First-principles data

When MgCd2S3 [I-4m2] is calculated with DFT-r2SCAN, the volume is 24.4 Å³/atom. We ran DFT-r2SCAN on SrCa2AuN (strontium calcium gold nitride) [P4/mmm] and found that its density is 5.254 g/cm³, its mean distance to the nearest neighbour is 2.635 Å, its lattice constant a is 4.786 Å, its lattice constant c is 5.227 Å and its mean distance from the Au site to its 12 nearest neighbours is 3.490 Å. When Cs2SeN2 [R-3m] is calculated with MS-PBEl, the theoretical band gap is 1.39 eV. We ran PET-OMAD-S (machine-learned potential) on CsRbSn2O3 (cesium rubidium tin oxide) [R-3m] (-1.6% biaxial strain in the (10-10) plane) and found that its energy relative to the unstrained cell is 2.295 meV/atom and its mean in-plane stress, positive in tension is -0.957 GPa. We ran DFT-PBEsol on L12 Pt3In [Pm-3m] and found that its phonon-limited resistivity at 300 K is 20.0 μΩ cm. We ran BLYP on NiCN2 [Cmcm] and found that its largest spin moment on one atom is 1.116 μB. When HfZrSb (hafnium zirconium antimonide) [C2/c] is calculated with optPBE-vdW, the density of states within about 0.4 eV of the Fermi level is 0.700 states/eV per atom and the energy of mixing from Zr2Sb and Hf2Sb in the I4/mmm structure is -0.602 meV/atom. When the Lu-Ni-Cu-Zn compound LuNiCuZn [R3m] is calculated with DFT-PBEsol, the energy of formation is -0.29 eV/atom.